crystal, space group, system, functional, remark, result
(110) surface of molybdenum with a 2×1 superstructure of oxygen in threefold hollows at half-monolayer coverage, -, "C atom (bonded to 2 H and 2 C; one of 2 alike) of intact adsorbed tricarbonyl(1,3-cyclohexadiene)ruthenium, coverage 0.89 per nm²", RPBE ΔSCF on r²SCAN+rVV10 geometries, "not checked against measurements; a bond of the surface opens; the hole is probably overscreened in this small cell; a charge-transfer final state, so the main line may lie higher", "core-level C 1s binding-energy shift (relative to C bonded to 2 H and 2 C in gaseous Ru(chd)(CO)3, after adding the adsorbate-free surface's work function) -0.43 eV"
"hydroxylated rutile SnO2(110), with 4.7 terminal OH and 4.7 bridging OH per nm²", -, "reaction OH* + EtOH → OEt* + H2O (surface group's replacement), 1.29 nm² cell", r²SCAN+rVV10, sensitive to the slab's thickness, interatomic distance of the newly created Sn-O bond in the reaction product 2.01 Å; interatomic distance of the newly created H-O bond in the reaction product 1.00 Å
AlSb (F-43m) with O on 3.12% of the Sb sites (5.4×10²⁰ cm⁻³), -, "periodic array of neutral dopants, at the undoped r2SCAN+rVV10 lattice, site symmetry 3m, no spin-orbit coupling", TASK on r²SCAN geometries, not checked against measurements; other states lie between the host-like edges, calculated doping-induced change in the separation of the host-like conduction and valence band edges 0.043 eV
α-quartz silica, P3221, "P_{Si}–Mg_{Si}, net spin 1 μB at charge -2 and 0 μB at charge -3", r2SCAN, one charge is never the lowest (negative U); the pair isn't bound at some charges; an unsure charge correction; this method missed its lab check, charge-state transition level (-2/-3) referenced to the VBM 5.80 eV; charge-state transition level (-2/-3) under the CBM 0.81 eV
cubic Si (silicon), Fd-3m, "N on Si's site at the perfect 60° dislocation, Burgers vector 1/2⟨110⟩, line along ⟨110⟩, glide plane (111), core structure: glide set, with a 5/7 ring and its core atoms paired along the line, one defect per 15.4 Å of line", r2SCAN, -, "dNN(N) at the dislocation core, q = 0 1.77 Å; Löwdin charge on N at the dislocation core in charge state 0 -0.90 e; Hirshfeld magnetic moment of N at the dislocation core in charge state 0 0.04 Bohr magnetons; lowest-energy site to core center distance (q = 0) 3.8 Å; ΔV/V (Voronoi) of its most favorable site in the clean core (q = 0) -8.1 %"
ferroelectric orthorhombic hafnium oxide, -, "point defect Ta_{Hf}, charge -1, spin 1, about C1 symmetry, nucleus: O with 2 Hf at 2.08 Å and 1 Ta at 2.12 Å, 2.12 Å from the atom with the most spin", HSE06, the electron may be partly the host's own, site-projected net spin of p character (PAW sphere) 0.001 electrons
orthorhombic PdSi (palladium monosilicide), Pnma, "MnP-type structure, axes b < a < c, in tension along [001], other stresses relaxed", r2SCAN, this method missed its lab check, ideal tensile strength σ_ideal at the first Cauchy stress maximum 11.7 GPa; normalised ideal strength σid/E 0.085
one Zr adatom at the triangular-microfaceted B step of the Pt(111) surface, -, -, PBEsol, "the same calculation in r2SCAN+rVV10 missed its lab check on metal adatoms; the adatom is metastable, as it's lower once it enters or rearranges the surface", "adatom binding energy at the foot of the step, relative to the free atom (negative if bound) -9.678 eV"
rutile titanium dioxide, P42/mnm, "H_{i}–Al_{Ti}, charge +1, spin 1/2, about C1 symmetry, nucleus: O with 2 Ti at 1.86 to 2.06 Å and 1 Al at 1.90 Å, 2.66 Å from the atom with the most spin", DD-PBE0 on HSE06 geometries, -, isotropic hyperfine parameter a for ¹⁷O -5.86 MHz; A_dip(¹⁷O) (A∥ = A_iso + 2A_dip) -6.32 MHz; ¹⁷O NQCC -1.92 MHz; net spin within the atom's Voronoi cell 0.036 electrons
tetragonal N3Ta4, I4/mmm, "point defect Al_{Ta}, vacancy-ordered rock-salt structure, the lowest of the inequivalent sites", r2SCAN, not checked against measurements; the ideal crystal is unstable in this method, solution energy of Al relative to bulk Al and bulk Ta 0.78 eV
S on O's site near the interface of amorphous HfO2 on monolayer MoS2, -, "1.4 Å into the amorphous HfO2 from interface 2, at a site bonded to 3 Hf", HSE06+D3(BJ), one site in one model; a metastable level; includes a wider rearrangement of the stack; this method missed its lab check, "Et − EV (+1/0, ML MoS2) 0.79 eV; ε(+1/0) below the CBM of monolayer MoS2 1.33 eV; trap energy ET − EV for the +1/0 transition, with respect to the a-HfO2 valence band 1.69 eV; thermodynamic transition level (+1/0), energy below the conduction band minimum of amorphous HfO2 3.86 eV"
amorphous In-Ga-Zn oxide (In:Ga:Zn = 2:1:1), -, "In atom (bonded to 6 O; 4.00 Å from the defect) at interstitial H (charge -1; as a hydroxyl; nearest metals Zn at 2.6 Å, Ga at 2.7 Å, In at 2.7 Å, In at 2.7 Å and Zn at 3.1 Å)", r2SCAN, "such values missed their lab check, which had only other elements; a learned potential made the glass; it may ionize in a larger cell; metals trap two of the electrons, and in HSE06 such forms are almost never as stable as charge +1", nuclear quadrupole interaction constant C_Q(¹¹⁵In) -96 MHz; quadrupolar asymmetry parameter ηQ 0.76